DFT results

PBEsol on HSE06 geometries gives Ni on Hf's site in monoclinic HfO2 (P21/c) (charge +2, spin 1, about C1 symmetry, nucleus: Ni with 6 O at 1.84 to 2.01 Å, part of the defect, 1.94 Å from the atom with the most spin) (remark: not checked against measurements; a lower, rearranged state exists) an eQV_zz/h for ⁶¹Ni of 3.93 MHz.

r2SCAN on HSE06 geometries predicts that Ni on Si's site in 4H-SiC (P63mc) (4H polytype, charge 0, spin 1, on the hexagonal site of Si, about Cs symmetry, nucleus: Ni with 4 C at 1.95 to 1.97 Å, part of the defect and with the most spin) (remark: not checked against measurements) has an eQV_zz/h for ⁶¹Ni of 33.0 MHz.